First-principles data

Within r2SCAN, a Ta dopant on an Y site in Y2Pt3Cu intermetallic (space group P63/mmc) (1 in 12) is found to have a substitution energy of 2.83 eV.

The (010) surface of Fe2PtNi4 (space group Cm) (6.4 Å film) was studied in r2SCAN+rVV10, where its work function equals 4.41 eV.